reaction Pt(MeCp)(CH3)3(g) + (CH3)3CNH2(g) → Pt(s) + CH3C(CH2)NH2(g) + 5 C2H4(g) | r²SCAN+rVV10//rev-vdW-DF2 (remark: this method missed its lab check, putting depositions too far uphill) | reaction energy from total electronic energies 3.00 eV | reaction free energy at 200 °C with each gas at 1 bar -0.25 eV | reaction free energy at 300 °C with each gas at 1 bar -0.87 eV | reaction free energy at 400 °C with each gas at 1 bar -1.47 eV
substitutional nitrogen (N_O) near the interface in an amorphous Al2O3-on-InGaZnO4 stack, both layers amorphous, a-InGaZnO4 side, 0.6 Å from interface 2, local coordination 1 Al + 1 Ga + 1 In | hybrid DFT (HSE06) (remark: one site in one model; this method missed its lab check) | isotropic 14N hyperfine parameter at the most spin-polarized atom in charge state +2 42.6 MHz
TiSi2 (titanium disilicide) (Fddd), random distribution of Mo on the Ti sublattice, 6.2 defects per 100 lattice sites, i.e. 19% of the Ti sublattice | DFT (PBEsol) | typical nearest-neighbour Mo–Mo separation 4.16 angstrom | typical nearest-neighbor distance from Mo to Ti 3.16 angstrom | typical nearest-neighbor distance from Mo to Si 2.54 angstrom | typical nearest-neighbour Ti–Ti separation 3.16 angstrom | typical nearest-neighbor distance from Ti to Si 2.53 angstrom | typical nearest-neighbour Si–Si separation 2.50 angstrom
gaseous GaH3(NHMe2), name: (dimethylamine)trihydridogallium | G0W0@ωB97X-D3(BJ)//ωB97X-D3(BJ) (remark: not checked against measurements) | binding energy of occupied level 2 counted down from the HOMO, degenerate levels counted once 11.1 eV | binding energy of occupied level 3 counted down from the HOMO, degenerate levels counted once 14.2 eV | binding energy of occupied level 4 counted down from the HOMO, degenerate levels counted once 14.3 eV | binding energy of occupied level 5 counted down from the HOMO, degenerate levels counted once 14.5 eV | binding energy of occupied level 6 counted down from the HOMO, degenerate levels counted once 15.0 eV | binding energy of occupied level 7 counted down from the HOMO, degenerate levels counted once 16.3 eV
short-circuited IrO2(100)/Hf0.5Zr0.5O2(001)/IrO2(100) capacitor with a polar Pca2_1 film and O-terminated electrodes, 8 cation planes thick, ordered alloy, rutile IrO2 strained to fit the film, abrupt single-domain model, polarization counted from cubic fluorite, with 1/2 O added for each outermost cation at its top interface, polarized toward the top interface | LDA on r²SCAN+rVV10 geometries (remark: the same calculation in HSE06 missed its lab check; an electrode reconstructed) | conduction-band offset from the electrode Fermi level (P away from the interface) 3.17 eV | φBn at the interface where P points from the film into the electrode 3.84 eV | Schottky barrier for holes ΦBp (P away from the contact) 0.86 eV | p-type SBH (polarization into the interface) 0.19 eV
zinc-blende GaAs (F-43m), Ga on As's site next to Ga on As's site, charge +1, spin 1/2, about Cs symmetry, nucleus: Ga with 3 As at 2.44 to 2.46 Å and 1 Ga at 2.56 Å, 2.56 Å from the atom with the most spin, mean of 2 alike | r²SCAN on HSE06 geometries (remark: the ground state is unsure; the isotropic part lacks core polarization; in a test radical the isotropic part was over 25% off the all-electron value) | ⁶⁹Ga isotropic hyperfine coupling 146 MHz | b(⁶⁹Ga) (axial hf term, A∥ = a + 2b) 41.6 MHz
5-layer WSe2 in AbA BcB CaC BcB AbA stacking, stacking sequence read from the bottom up, capital letters denote anions | optB86b-vdW (remark: not checked against measurements; sensitive to the choice of valence shells) | per-interface interlayer cohesive energy 24.84 meV/Å^2
HfSi2 (hafnium disilicide) (Cmcm), freestanding NW (wire axis ∥ [001], D = 1.3 nm), 30 atoms/cell, cell formula Hf10Si20 | RPBE on rescaled r²SCAN geometries (remark: not checked against measurements) | E − E_bulk per atom at 0 K 0.501 eV/atom | effective surface energy γ_eff at 0 K (excess energy per nominal area) 1.58 J/m^2
wurtzite ZnO (P63mc), Cr on Zn's site, charge +1, spin 3/2, about Cs symmetry, nucleus: Cr with 4 O at 1.88 to 1.92 Å, part of the defect and with the most spin | PBEsol on HSE06 geometries (remark: transition-metal guests' couplings missed their lab check; the orbital term is left out, and may be large) | isotropic component of the chromium-53 hyperfine tensor 22.1 MHz | ⁵³Cr dipolar hyperfine coupling A_dip (A∥ = A_iso + 2A_dip) 3.46 MHz
amorphous In-Ga-Zn-O (In:Ga:Zn = 1:3:6), O atom (neighbours Ga at 1.82 Å (which has 4 O), Zn at 1.98 Å (4 O), In at 2.06 Å (4 O)), pristine, quenched model 7, 1 eV broadening, energies calibrated against the measured ZnO peak | r²SCAN with half a core hole (remark: not checked against measurements; a learned potential made the glass) | oxygen K-shell absorption cross-section σ at the spectrum's only peak 1.26 Mb
SiBr3I* → SiBr2I* + Br* on Si-terminated HfSi(210) (b < c < a) | rev-vdW-DF2 (remark: a lower path, on which other bonds change too, may exist; the barrier may be too low, as DFT didn't follow the whole path; it probably has a faster way to split) | Br-Si bond length in the transition state (breaking bond) 3.04 angstrom | absolute value of the transition-state imaginary frequency, frozen slab 11 1/cm | transition-state net Bader charge of the adsorbate -1.06 e | change in forward activation energy on including zero-point energy 0.01 eV
6-atom bismuth nucleus on the clean MgO(100) surface, before reaction with the surface | r²SCAN+rVV10 (remark: this method missed its lab check; the flat form isn't level) | relative energy of the upright or heaped isomer with respect to the flat-lying isomer -1.56 eV
SiH3N(CH3)2 on Ni/Si-terminated NiSi(111) with 7.8 preadsorbed Ni atoms/nm², simulation cell of 1.16 nm² in the surface plane | rev-vdW-DF2 (remark: an adsorbed state may be short-lived; it may split as it lands) | minimum adsorbate–surface N–Ni distance 2.12 angstrom | minimum adsorbate–surface Si–Ni distance 2.19 angstrom | minimum adsorbate–surface H–Ni distance 1.57 angstrom | intra-adsorbate C–N bond length 1.48 angstrom | intra-adsorbate N–Si bond length 1.83 angstrom | largest Si-H bond length inside the adsorbate 1.72 angstrom
gas-phase dissociative electron attachment e⁻ + LaPhCl2 → LaCl2⁻ + Ph | r²SCAN-D4//ωB97X-D3(BJ) (remark: not checked against measurements) | thermochemical threshold at 0 K 1.94 eV
low-density SiO2 glass, one NO molecule | rev-vdW-DF2 on r²SCAN+rVV10 geometries (remark: not checked against measurements; the glass is a bond-switching model; the search can miss sites where the gas takes an electron or reacts; in some cells what the saddle joins is unconfirmed, or the top is approximate, as no saddle converged) | 5-cell median of the bottleneck energy on the easiest permeation path through the glass, relative to the permeant in vacuum -0.14 eV | median diffusion activation energy ED (5 cells, maximum along the most favourable pathway through the glass, measured from the most stable site) 0.15 eV
precursor complex in the gas-phase ligand metathesis of WOF4 with Al(C2H5)3 giving WO(C2H5)F3 and Al(C2H5)2F, multiplicity = 1 | ωB97M-V//ωB97X-D3(BJ) (remark: not checked against measurements) | ΔH_298 with respect to the isolated reactants -41.6 kJ mol⁻¹
pristine Ta(110), Si atom (in C6H14NSi; bonded to N, and to 4 Ta of the surface) of reacted SiH3(NiPr2) (split into C6H14NSi (on Ta) and 3 × H (on Ta)), adsorbed at a surface density of 0.81 × 10¹⁴ per cm² | r²SCAN ΔSCF on r²SCAN+rVV10 geometries (remark: its lab check passed, but had no case like this; other products may be lower) | Si 2p3/2 core-level binding energy relative to EF (calibrated against one experimental peak) 98.48 eV
hydroxylated monoclinic HfO2(-111), with 2.3 terminal OH and 2.3 bridging OH per nm², band of the skeletal bend at C bonded to Mo and O (mixed with the skeletal bend at Mo bonded to five C and O; skeletal bend at O bonded to C and Hf; the highest in wavenumber of 4 such; 2 modes per cell) at the reacting site after the step Mo(CO)6 → Mo(CO)5* + CO, 1.3 nm² cell | r²SCAN+rVV10 (remark: the product may have lower forms) | contribution of the assigned motion to the band 41 %
amorphous In-Ga-Zn-O (In:Ga:Zn = 5:1:3), In atom (bonded to 5 O at 2.02 to 2.26 Å), sample 5, generated by quenching, no defect introduced | DFT (r2SCAN) (remark: such values missed their lab check, which had only other elements; a learned potential made the glass) | ¹¹⁵In quadrupolar coupling constant C_Q -156 MHz | electric field gradient asymmetry parameter 0.34
CoSi2 (cobalt disilicide) (Fm-3m), cleavage along a (111) plane decorated with O interstitials, fluorite-type structure, 2.05 O per nm² (1 per 4 primitive surface cells), charge-neutral cell, cleaved between atomic planes 1.53 Å apart, Si-terminated on both sides | DFT (r2SCAN) | rigid decohesion energy at an opening of 0.25 Å 0.402 J/m^2 | rigid decohesion energy at an opening of 0.45 Å 0.994 J/m^2 | rigid decohesion energy at an opening of 0.65 Å 1.587 J/m^2 | rigid decohesion energy at an opening of 0.9 Å 2.213 J/m^2 | rigid decohesion energy at an opening of 1.4 Å 2.990 J/m^2 | rigid decohesion energy at an opening of 2.2 Å 3.334 J/m^2
the aqueous cleavage of the Ge-Si bond of GeH(SiH3)2-SiH3 (a cluster model of SiGe) by HF2⁻ with NH4⁺, 3 further explicit waters, etchant at 1 mol/L, its parts already together, direct path with no adduct | LC-ωPBE-D3(BJ)/SMD//B3LYP-D4 (remark: this method missed its lab check; the change with temperature is unreliable; ωB97M-V's barriers for Ge and SiGe are far above those from measured etch rates) | lg(k/s⁻¹) per bond from Eyring theory at 80 °C and c(preassociated etchant) = 1 mol/L -16.0
TMI on a clean Ni(100) surface, coverage 1.04 per nm², reacted: split into InCH3 (on Ni) and 2 × CH3 (on Ni), 2 In-C bonds opened | vdW-DF2 (remark: the same calculation in r2SCAN+rVV10 missed its lab check; other products may be lower) | E_ads for reactive adsorption from the gas phase (negative if exothermic) -1.72 eV
Si (silicon), carbon–gold complex (C(i)–Au(Si)), spin state with total moment 0 μB for defect charge -1 and 1 μB for defect charge -2 | DD-r²SCAN (remark: the same atoms are lower as another defect; the spin is unsure; may be a broken-symmetry spin state) | mass-weighted atomic displacement between the relaxed -1 and -2 charge states 1.31 amu^½ Å | maximum displacement of any atom between the q = -1 and q = -2 geometries 0.08 angstrom
(Si2Ga)≡N• dangling bond near the Si3N4/polar Al0.25Ga0.75N interfaces, 1.3 Å into the amorphous Si3N4 from interface 1, the metal face, (0001), of Al0.25Ga0.75N against Si3N4, Fermi level at the VBM of Al0.25Ga0.75N, against H2 molecules | HISS (remark: one site in one model; not checked against measurements) | formation energy starting from the H-saturated site, charge state q = +1 0.88 eV | formation energy starting from the H-saturated site, charge state q = -1 3.98 eV